ZrMn₆GaGe₅ in P6̄m2
functional: r²SCAN
shear modulus G: 104 GPa
tensile modulus: 251 GPa

MnRhAs in P6̄2m
functional: r²SCAN
shear modulus G: 53 GPa
tensile modulus: 142 GPa

Sb2SiTe4 in R-3m
functional: r2SCAN+rVV10
shear modulus G: 25 GPa
tensile modulus: 60 GPa

Tl₂Hg₃Te₄ in C2/c
functional: r2SCAN+rVV10
shear modulus G: 13 GPa
tensile modulus: 32 GPa

CuCrSnTe₄ in Imma
functional: r²SCAN
shear modulus G: 23 GPa
tensile modulus: 61 GPa

Ba₃InAs₃ in Pnma
functional: r2SCAN+rVV10
shear modulus G: 20 GPa
tensile modulus: 50 GPa

dicalcium manganate in I4/mmm
functional: r²SCAN
shear modulus G: 98 GPa
tensile modulus: 245 GPa

strontium manganese trioxide in Pm3̄m
functional: r²SCAN
shear modulus G: 127 GPa
tensile modulus: 313 GPa

MnCo2Ga4 in P4/mmm
functional: r²SCAN
shear modulus G: 66 GPa
tensile modulus: 165 GPa

Gd3Ni8Sn4 in P63mc
functional: r²SCAN
shear modulus G: 50 GPa
tensile modulus: 133 GPa

MgZr2Ag in P4/mmm
functional: r²SCAN
shear modulus G: 30 GPa
tensile modulus: 79 GPa

Ag₂CdSiTeSe₃ in Cm
functional: r2SCAN+rVV10
shear modulus G: 13 GPa
tensile modulus: 37 GPa

HfZr₅N₆ in C2/m
functional: r²SCAN
shear modulus G: 160 GPa
tensile modulus: 400 GPa

AgGa₂Te₃I in P1
functional: r²SCAN
shear modulus G: 13 GPa
tensile modulus: 33 GPa

distrontium iridium tetroxide in I4/mmm
functional: r²SCAN
shear modulus G: 68 GPa
tensile modulus: 178 GPa

Heusler Fe₂VSi
functional: r²SCAN
shear modulus G: 131 GPa
tensile modulus: 325 GPa

stannite CuZn₂InSe₄
functional: r²SCAN
shear modulus G: 27 GPa
tensile modulus: 70 GPa

HfMn₆Sn₆ in P6/mmm
functional: r²SCAN
shear modulus G: 52 GPa
tensile modulus: 123 GPa

2H-MoS2 in P63/mmc
functional: r2SCAN+rVV10
shear modulus G: 33 GPa
tensile modulus: 83 GPa
lab value: Young's modulus 330 GPa (suspended thin sheets, average)

dicalcium iron hexahydride in Fm3̄m
functional: r²SCAN
shear modulus G: 49 GPa
tensile modulus: 118 GPa

Cu₂GaS₃ in Cc
functional: r²SCAN
shear modulus G: 32 GPa
tensile modulus: 85 GPa

GaSe₂ in P2₁/c
functional: r2SCAN+rVV10
shear modulus G: 11 GPa
tensile modulus: 27 GPa

Cu₂CoSiO₅ in C2/m
functional: r2SCAN+U
shear modulus G: 44 GPa
tensile modulus: 118 GPa

Cu2FeO4 in Imma
functional: r2SCAN+U
shear modulus G: 65 GPa
tensile modulus: 173 GPa